DFT results

Task: estimate the r2SCAN+rVV10 result for the perovskite phase of AgTaO3 (stress-free, space group R-3c, pseudocubic axes a ≤ b ≤ c) (remark: not checked against measurements).
Answer: avg. ∠M–X–M (X = anion linking MX₆ octahedra) 160.6 ° and largest deviation of α, β or γ from 90° 0.7 °

Q: What does HSE06 on r2SCAN geometries give for a Ga atom (bonded to 4 O; 3.69 Å from the defect) at an O vacancy holding two H (charge +2; as one H on metal and a hydroxyl; the missing O was bonded to 2 In, 1 Ga and 1 Zn; nearest metals Ga at 1.7 Å, In at 2.2 Å, Zn at 2.6 Å, In at 2.7 Å and Ga at 3.7 Å) in amorphous In-Ga-Zn oxide (In:Ga:Zn = 1:3:2) (remark: such values missed their lab check; a learned potential made the glass)?
A: The ⁷¹Ga quadrupolar coupling constant C_Q is -19.4 MHz.